defect complex V_O + 2 H near the heterointerface of an amorphous Al$_{2}$O$_{3}$ film on amorphous InGa$_{3}$Zn$_{2}$O$_{8}$, a-InGa$_{3}$Zn$_{2}$O$_{8}$ side of interface 1, d = 4.9 Å by hybrid DFT (HSE06) (remark: one site in one model; the glass itself may hold the carrier; the passivant doesn't stay bonded at the defect; includes a wider rearrangement of the stack; an unsure charge correction; this method missed its lab check) => +3/+2 CTL referenced to the VBM of amorphous InGa$_{3}$Zn$_{2}$O$_{8}$ 2.82 eV
oxygen-vacancy–hydrogen complex near the interface of an amorphous HfO$_{2}$ film on amorphous InGa$_{3}$Zn$_{2}$O$_{8}$, a-InGa$_{3}$Zn$_{2}$O$_{8}$ side of interface 1, d = 1.4 Å by TASK (remark: one site in one model; a metastable level in HSE06; the passivant doesn't stay bonded at the defect; includes a wider rearrangement of the stack; the same calculation in HSE06 missed its lab check) => +2/+1 CTL referenced to the VBM of amorphous InGa$_{3}$Zn$_{2}$O$_{8}$ 1.64 eV